Simulation summary

| compound | case | theory | remark | result |
|---|---|---|---|---|
| amorphous Ta2O5 | P on Ta's site | HSE06 | this method missed its lab check; a learned potential made the glass | standard deviation over sites of the vertical level above valence band (charge -2 to -1) 0.25 eV |
| amorphous 66.7Ta2O5–33.3GeO2 (mol%) | - | r2SCAN | a learned potential made the glass | static dielectric constant 16.206 |
| a-Si33.33O66.67 | Hf-on-Si substitution, averaged over sites | r2SCAN | the same calculation in HSE06 failed its lab check; a learned potential made the glass; only 2 of 6 sites gave a value | transition level above valence band (+1/0) -0.30 eV |
| amorphous 74ZrO2–20HfO2–6SiO2 (mol%) | - | r2SCAN+rVV10 | a learned potential made the glass; this method failed its lab check; its conductivities tend to be low | Allen-Feldman thermal conductivity at 300 K 0.940 W/(m K); thermal diffusivity at 300 K 0.376 mm²/s |
| amorphous Si46H28N26 at 2.117 g/cm³ | - | r2SCAN | a learned potential made the glass | static dielectric constant 8.284 |
| a-Ge32Se39Te29 | - | r2SCAN+rVV10 | a learned potential made the glass | mean Born charge (Ge) 2.29 e; mean Born charge (Se) -1.54 e; mean Born charge (Te) -0.49 e |
| a-In40O60 | native O interstitial, site-averaged, electron reservoir at the VBM and atomic reservoir of O2 molecules | r2SCAN | the same calculation in HSE06 failed its lab check; a learned potential made the glass | formation energy (charge +1) 0.39 eV; formation energy (charge 0) 0.51 eV; formation energy (charge -1) 2.06 eV; formation energy (charge -2) 2.85 eV |
| amorphous Al78Si22 oxynitride with 50% N | - | r2SCAN+rVV10 | a learned potential made the glass | density 3.10 g/cm³ |